Calculated properties

crystal & symmetry & theory & net spin moment [Bohr magnetons per atom] \\
\hline
Au2TiAl & P4/mmm & PBEsol & 0.1 \\